First-principles data

delafossite CuFeO2 (R-3m) (temperature: 150) was studied in r²SCAN+U, where its r2SCAN+U BTE 4ph share of heat-carrying phonon scattering at T = 150 K equals 14.3 % and its MFP above which phonons contribute half of κL at 150 K from the Boltzmann transport equation with r²SCAN+U equals 290.0 nm.